Simulation summary

formula & system & method & Ge-O Wiberg bond order (bond to the leaving group) & intrinsic atomic orbital charge on the central Ge [e] & intrinsic atomic orbital charge on the leaving O [e] \\
\hline
second transition state in the aqueous cleavage of the Ge-O bond of Ge(OH)3-OSiH3 (a cluster model of SiGe's oxide) by HF & 2 further explicit waters, etchant at 1 mol/L, associative path; at this point: H transfer & ωB97M-V/SMD//B3LYP-D4 & 0.45 & 1.77 & -0.90 \\
fifth transition state in the aqueous cleavage of the Ge-O bond of Ge(OH)F2-OSiH3 (a cluster model of SiGe's oxide) by H3PO4 & 3 further explicit waters, etchant at 1 mol/L, associative path; at this point: Ge-O breaks & ωB97M-V/SMD//B3LYP-D4 & 0.07 & 1.82 & -0.89 \\